Calculated properties

1. Ag at the (11-24)[1-100] symmetric tilt grain boundary in hcp Ru, one solute atom per 0.65 nm²: r2SCAN meta-GGA (remark: not checked against measurements; the host has moments that may be an artifact) solute energy at the most stable free-surface site on either side of the fracture, relative to substitutional solution in bulk Ru (negative = segregates) -2.65 eV
2. Ti at the coincidence interface of Ru(0001) with two sheets of graphene, one solute atom in 0.82 nm², cells matched 13:16 at the surfaces, in-plane twist 13.9°, graphene strains -1% and -1%: r2SCAN+rVV10 (remark: not checked against measurements; an idealized interface, with no sites tried inside the graphene) free-surface segregation energy from a substitutional site in bulk Ru (negative if bound) (solute on the graphene fracture surface) 4.49 eV